Simulation summary

## Li2NH [Pnma], ion: Li, by: vacancy, directions: 3
r2SCAN+rVV10 (on a learned potential's structures, which DFT didn't relax again where its forces were small, with any size correction from that potential's own relaxations) results
Em (Li vacancy, 3D): 0.41 eV